Simulation summary

Mg2MnI3Br3 [P1, no. 1] was studied in LAK, where its magnetization M equals 0.56 μB/atom.

Within vdW-DF-cx, Co4Ni3 [Immm, no. 71] is found to have a magnetization M of 1.21 μB/atom.

Within r2SCAN, the (001) surface plane of Ir8Rh2Co [C2/m, no. 12] (d_slab = 5.8 Å) is found to have a magnetization M of 0.71 μB/atom.

Within PBEsol, WCo3 [I4/mmm] is found to have a magnetization M of 0.09 μB/atom.

A thin (010)-oriented layer of HfCo6Zn5 (parent-cubic {110} orientation, thickness of about 12 Å, with replacement of the outermost zinc by indium) was studied in HSE06 (remark: doubtful), where its magnetization M equals 0.68 μB/atom.

Rb2LiCrBr6 [P-3m1] was studied in MS1, where its magnetization M equals 0.30 μB/atom.

Within HSE12s, the (100) surface of Ir3Co [Imm2] (8.1 Å film) is found to have a magnetization M of 0.94 μB/atom.

Within SCAN+rVV10, HfNbVMoO6 [R3, no. 146] (remark: doubtful) is found to have a magnetization M of 0.31 μB/atom.

A thin (100)-oriented layer of Ta4WC5 (parent-cubic {211} orientation, thickness of about 14 Å, with replacement of the outermost tantalum by vanadium) was studied in PBEsol, where its magnetization M equals 0.05 μB/atom.

Within vdW-DF2, Ba3FeRuZnO9 [P3m1, no. 156] (remark: not the ground state) is found to have a magnetization M of 0.37 μB/atom.

Within SOGGA, the (100) surface plane of CoPtPdNi [I-4m2, no. 119] (d_slab = 3.8 Å) is found to have a magnetization M of 0.89 μB/atom.

Within PBEsol, a thin (110)-oriented layer of Ir2Co (parent-cubic {100} orientation, thickness of about 9 Å, with replacement of the outermost cobalt by nickel) is found to have a magnetization M of 0.20 μB/atom.

Within r2SCAN, the (110) surface of NaCoF3 [Cmcm] (11.4 Å film) is found to have a magnetization M of 0.60 μB/atom.

Within HSE06+D3(BJ), MnS2O6F2 (manganese(II) fluorosulfate) [P-3, no. 147] is found to have a magnetization M of 0.45 μB/atom.

CoPt3Ni2 [C2/m] was studied in r2SCAN, where its magnetization M equals 0.81 μB/atom.

The (10-11) surface plane of PrAl2Si2 [P-3m1, no. 164] (d_slab = 6.4 Å) was studied in PBEsol, where its magnetization M equals 0.48 μB/atom.